Computed values

Formula	Symmetry	Case	Method	Result
LaMnO3	Pm-3m	-	WC	net magnetic moment μ 0.72 Bohr magnetons per atom
Co5Cu	P2/m	+1.5% biaxial strain in the (010) plane	MEAM (force field)	energy difference ΔE with respect to the unstrained lattice 4.391 meV per atom; avg. in-plane stress (+ = tension) 3.863 GPa